DFT results

Compound, Case, Method, Remark, Result
gaseous ZnCp⁺, "singlet, cation of: (cyclopentadienyl)zinc", ωB97X-D3(BJ), -, Hirshfeld charge on the Zn atom 0.86 e; Hirshfeld charge on the cyclopentadienyl ligand 0.14 e
gaseous ZnMe(OSiH3), name: methyl(siloxo)zinc, ωB97X-D3(BJ), -, Hirshfeld charge on the Zn atom 0.59 e; Hirshfeld charge on the methyl ligand -0.19 e; Hirshfeld charge on the siloxo ligand -0.40 e
gaseous ZnH(SiH3)⁻, "doublet, anion of: hydrido(silyl)zinc", ωB97X-D3(BJ), -, Hirshfeld charge on the Zn atom -0.20 e; Hirshfeld charge on the lone H on the central Zn -0.27 e; Hirshfeld charge on the silyl ligand -0.54 e; Hirshfeld spin population on the Zn atom 0.70; Hirshfeld spin population on the lone H on the central Zn 0.06; Hirshfeld spin population on the silyl ligand 0.24
gaseous ZnEt2(PMe3), name: diethyl(trimethylphosphine)zinc, ωB97X-D3(BJ), -, Hirshfeld charge on the Zn atom 0.37 e; Hirshfeld charge on each ethyl ligand -0.30 e; Hirshfeld charge on the trimethylphosphine ligand 0.22 e
gaseous ZnCl(dmp), name: chloro(3-dimethylaminopropyl)zinc, ωB97X-D3(BJ), -, Hirshfeld charge on the Zn atom 0.43 e; Hirshfeld charge on the Cl atom -0.38 e; Hirshfeld charge on the 3-dimethylaminopropyl ligand -0.05 e
gaseous ZnCl2(CO)⁺, "doublet, cation of: carbonyldichlorozinc", ωB97X-D3(BJ), -, Hirshfeld charge on the Zn atom 0.65 e; Hirshfeld charge on each Cl atom 0.01 e; Hirshfeld charge on the carbonyl ligand 0.34 e; Hirshfeld spin population on the Zn atom 0.01; Hirshfeld spin population on each Cl atom 0.50; Hirshfeld spin population on the carbonyl ligand 0.00
gaseous ZnEt(NCO)⁻, "doublet, anion of: ethyl(isocyanato)zinc", ωB97X-D3(BJ), -, Hirshfeld charge on the Zn atom 0.05 e; Hirshfeld charge on the ethyl ligand -0.41 e; Hirshfeld charge on the isocyanato ligand -0.64 e; Hirshfeld spin population on the Zn atom 0.75; Hirshfeld spin population on the ethyl ligand 0.16; Hirshfeld spin population on the isocyanato ligand 0.08
gaseous Zn(OMe)2, name: dimethoxozinc, ωB97X-D3(BJ), -, Hirshfeld charge on the Zn atom 0.66 e; Hirshfeld charge on each methoxo ligand -0.33 e
gaseous Zn(O2CH)2⁻, "doublet, rearranged, anion of: bis(formato)zinc", ωB97X-D3(BJ), -, Hirshfeld charge on the Zn atom 0.19 e; Hirshfeld spin population on the Zn atom 0.82
gaseous ZnMe(CH2Ph)⁺, "doublet, cation of: (benzyl)(methyl)zinc", ωB97X-D3(BJ), -, Hirshfeld charge on the Zn atom 0.59 e; Hirshfeld charge on the methyl ligand -0.09 e; Hirshfeld charge on the benzyl ligand 0.50 e; Hirshfeld spin population on the Zn atom 0.08; Hirshfeld spin population on the methyl ligand 0.04; Hirshfeld spin population on the benzyl ligand 0.87
gaseous ZnH(NEt2)⁻, "doublet, anion of: (diethylamido)hydridozinc", ωB97X-D3(BJ), the ion is at best metastable, Hirshfeld charge on the Zn atom -0.11 e; Hirshfeld charge on the lone H on the central Zn -0.26 e; Hirshfeld charge on the diethylamido ligand -0.63 e; Hirshfeld spin population on the Zn atom 0.73; Hirshfeld spin population on the lone H on the central Zn 0.09; Hirshfeld spin population on the diethylamido ligand 0.18
gaseous Zn(SMe)⁻, "singlet, anion of: (methanethiolato)zinc", ωB97X-D3(BJ), -, Hirshfeld charge on the Zn atom -0.35 e; Hirshfeld charge on the methanethiolato ligand -0.65 e